Computed values

Task: estimate the LDA result for W2Nb2GeSi7 (P4mm).
Answer: formation energy -0.44 eV per atom

Q: What does PET-OMat-S (machine-learned potential) give for monoclinic MoTa4Ti (C2/m, monoclinic)?
A: The lowest optical phonon at the zone centre (negative if imaginary) is 97.68 cm⁻¹.

Task: estimate the r2SCAN result for orthorhombic InPdPtZr (Imm2, orthorhombic).
Answer: calculated band gap 0.00 eV

Task: estimate the r²SCAN+D3(BJ) result for tetragonal Ga2LiCsS4 (I-4, tetragonal) (remark: doubtful).
Answer: hole mass (harmonic mean over directions) 1.192 m_e